(110) NbV4Mn5 surface (space group P4/mmm, no. 123), 4.1 Å thick by GGA-PBEsol (remark: doubtful) => work function Φ 4.58 eV